Calculated properties

Q: What does r2SCANh give for tetragonal RuCs3O2 in P42/mnm?
A: The largest atomic magnetic moment is 0.54 Bohr magnetons, the net magnetization is 0.00 T and the energetic preference for ferromagnetism over the lowest-lying alternative ordering is -2 meV per magnetic atom.

Task: estimate the r2SCAN+U+rVV10 result for CrVF7 in C2.
Answer: largest atomic magnetic moment 2.39 Bohr magnetons, net magnetization 0.00 T and energetic preference for ferromagnetism over the lowest-lying alternative ordering -2 meV per magnetic atom

Q: What does r2SCANh give for orthorhombic Fe3O4 in Pmma?
A: The largest atomic magnetic moment is 3.76 Bohr magnetons, the net magnetization is 0.62 T and the energetic preference for ferromagnetism over the lowest-lying alternative ordering is -176 meV per magnetic atom.
Experimentally, Fe3O4 (Fd-3m) has an ordered moment of 3.7 μB (powder, for Fe, 298 K, B (octahedral) site, room temperature uncertain). Experimentally, Fe3O4 (magnetite, Fd-3m) has a saturation magnetisation of 0.603 T (298 K).

Q: What does DFT-r2SCAN give for orthorhombic Au2Cu3Ti in Pmm2?
A: The largest atomic magnetic moment is 0.73 Bohr magnetons, the net magnetization is 0.04 T, the spin polarization ratio at the Fermi energy (absolute value) is 8 % and the energetic preference for ferromagnetism over the lowest-lying alternative ordering is -8 meV per magnetic atom.

Task: estimate the DFT-r2SCAN result for rhombohedral In3FeCaO4 in R-3m (remark: the magnetic order is undecided).
Answer: largest atomic magnetic moment 3.97 Bohr magnetons and net magnetization 0.00 T

Q: What does r2SCAN+U give for monoclinic CrFeCu2O4 in P2/m (remark: the magnetic order is undecided)?
A: The largest atomic magnetic moment is 3.99 Bohr magnetons, the net magnetization is 0.26 T and the energetic preference for ferromagnetism over the lowest-lying alternative ordering is -21.7 meV per magnetic atom.

Q: What does DFT-r2SCAN give for orthorhombic In2CuGe2N5 in Pmmm (remark: the magnetic order is undecided)?
A: The largest atomic magnetic moment is 0.23 Bohr magnetons, the net magnetization is 0.00 T, the spin polarization ratio at the Fermi energy (absolute value) is 0.00 % and the energetic preference for ferromagnetism over the lowest-lying alternative ordering is -2 meV per magnetic atom.

Task: estimate the r2SCAN+rVV10 result for trigonal Mn2SrP2 in P-3m1.
Answer: largest atomic magnetic moment 3.86 Bohr magnetons, net magnetization 0.00 T and energetic preference for ferromagnetism over the lowest-lying alternative ordering -383.6 meV per magnetic atom